Computed values

monoclinic ZrO2 in P21/c; DFT (r2SCAN); minimum pair distance r<sub>min</sub> around Zr sites 2.056 Å
Zr<sub>2</sub>N<sub>2</sub>O in #11, initial space group P-1; DFT-PBE; minimum pair distance r<sub>min</sub> around Zr sites 2.020 Å
ZrS2 in P21/c; DFT-PBEsol; minimum pair distance r<sub>min</sub> around Zr sites 2.477 Å